NiPdIrO6 in P-31c by HSE06 => calculated lowest direct bandgap 0.93 eV
ZnBa2P2 in #72 by r2SCAN+rVV10 => C44 14.6 GPa, C55 21.8 GPa, C66 19.8 GPa